Calculated properties

When the reaction O-[C4H12NSi]* + HfCp(NMe2)3 → O-Hf(C5H5)(NMe2)2* + [C4H12NSi]NMe2 (HfCp(NMe2)3 = (cyclopentadienyl)tris(dimethylamido)hafnium) at a full inhibitor layer of bis(dimethylamino)dimethylsilane (bound by SiMe2(NMe2)2 + H* → SiC4H12N* + C2H7N; 2.1 per nm²), less one molecule per cell, on a-SiO$_2$ (4.1 OH/nm²) (lateral cell area: 1.45 nm²) is calculated with r²SCAN+rVV10 (remark: one patch of a glass that a learned potential made; the reference layer relaxed to a lower form; the slab has a lower form), the reacting Si–N bond distance at the saddle point is 2.28 angstrom, the reacting Hf–O bond distance at the saddle point is 3.23 angstrom, the reacting Si–O bond distance at the saddle point is 1.77 angstrom and the reacting Hf–N bond distance at the saddle point is 2.24 angstrom. We ran r²SCAN+rVV10 on the reaction O-[C3H9Si]* + Hf(NMe2)4 → O-Hf(NMe2)3* + [C3H9Si]NMe2 (Hf(NMe2)4 = tetrakis(dimethylamido)hafnium) at a full inhibitor layer of (dimethylamino)trimethylsilane (bound by SiMe3(NMe2) + H* → SiC3H9* + C2H7N; 3.4 per nm²), less one molecule per cell, on a-TiO$_2$ (4.1 OH/nm²) (lateral cell area: 1.46 nm²) (remark: an unconfirmed saddle; one patch of a glass that a learned potential made) and found that its reacting Si–N bond distance at the saddle point is 2.49 angstrom, its reacting Hf–O bond distance at the saddle point is 2.42 angstrom, its reacting Si–O bond distance at the saddle point is 1.80 angstrom and its reacting Hf–N bond distance at the saddle point is 2.14 angstrom. We ran r²SCAN+rVV10 on the reaction SiH2(NEt2)2 → SiH2(NEt2)* + NEt2* (SiH2(NEt2)2 = bis(diethylamino)silane) at a full inhibitor layer of (dimethylamino)trimethylsilane (bound by SiMe3(NMe2) → SiC5H14N* + ½ H2; 2.0 per nm²) on clean (110) surface of tungsten (lateral cell area: 1.48 nm²) (remark: other bonds change too; the inhibitors move aside, over an unknown barrier) and found that its reacting Si–N bond distance at the saddle point is 2.62 angstrom, its reacting Si–W bond distance at the saddle point is 2.48 angstrom and its reacting N–W bond distance at the saddle point is 2.08 angstrom. We ran r²SCAN+rVV10 on the reaction O-[C4H12NSi]* + HfCp(NMe2)3 → O-Hf(C5H5)(NMe2)2* + [C4H12NSi]NMe2 (HfCp(NMe2)3 = (cyclopentadienyl)tris(dimethylamido)hafnium) at a full inhibitor layer of bis(dimethylamino)dimethylsilane (bound by SiMe2(NMe2)2 + H* → SiC4H12N* + C2H7N; 1.7 per nm²) on a-HfO$_2$ (6.7 OH/nm²) (lateral cell area: 1.19 nm²) (remark: an unconfirmed saddle; one patch of a glass that a learned potential made; other bonds change too) and found that its reacting Si–N bond distance at the saddle point is 2.60 angstrom, its reacting Hf–O bond distance at the saddle point is 2.64 angstrom, its reacting Si–O bond distance at the saddle point is 1.67 angstrom and its reacting Hf–N bond distance at the saddle point is 2.16 angstrom.